| crystal | symmetry | method | result |
|---|---|---|---|
| orthorhombic Cu2 Sn1 Te4 Tl2 | Fmm2, #42 | r2SCAN+rVV10 | theoretical density 7.62 g cm⁻³; energy relative to competing phases 19 meV/atom; cohesive energy 3.16 eV per atom |
| monoclinic Co1 Ru9 Tc3 | Pm, #6 | r2SCAN | formation energy E_f of the most favorable swap defect between two different elements -0.01 eV |
| cubic Nb1 Rh7 | Fm-3m, #225 | r2SCAN | V/N 14.1 Å3/atom |
| tetragonal La5 P1 Se4 | I4/mmm, #139 | r2SCAN+rVV10 | V/N 28.0 Å3/atom |